With r²SCAN, we obtain for the point defect Ta_{Ir} (q = 0) in IrNbTa2 (P42/mmc, No. 131) (32-atom cell) a density of electronic states g(E) within roughly 0.4 eV on either side of the Fermi level of 0.585 states/eV per atom.
With GGA-PBEsol, we obtain for the point defect La_{Ba} in monoclinic BiBaO3 (C2/m, No. 12) (1 in 6) a density of electronic states g(E) within roughly 0.4 eV on either side of the Fermi level of 0.118 states/eV per atom.
With r2SCAN+rVV10, we obtain for CrW (Imma, No. 74) a density of electronic states g(E) within roughly 0.2 eV on either side of the Fermi level of 0.529 states/eV per atom and a Fermi velocity averaged over the Fermi surface of 5.707 10⁵ m/s.
Calculations on MoTi2C2N (Imm2, No. 44) with TM yield a density of electronic states g(E) within roughly 0.4 eV on either side of the Fermi level of 0.374 states/eV per atom.